Simulation summary

AgCNS in C2/c, -1.5% biaxial strain in the (100) plane
functional: DFT-HSE06
calculated minimum direct band gap: 3.795 eV